Calculated properties

## a-Ga-Zn-O (cation ratio Ga:Zn = 5:1), O atom (bonded to 2 Ga and 1 Zn; 3.35 Å from the defect) at an O vacancy (charge +2; the missing O was bonded to 3 Ga; nearest metals Ga at 1.9 Å, Ga at 2.8 Å, Ga at 2.9 Å, Ga at 3.1 Å and Ga at 3.6 Å)
LAK on r²SCAN geometries results
remark: such values missed their lab check; a learned potential made the glass; includes a lasting rearrangement of the glass; the sign means little, as η is near 1
quadrupole coupling C_Q of ¹⁷O: -5.48 MHz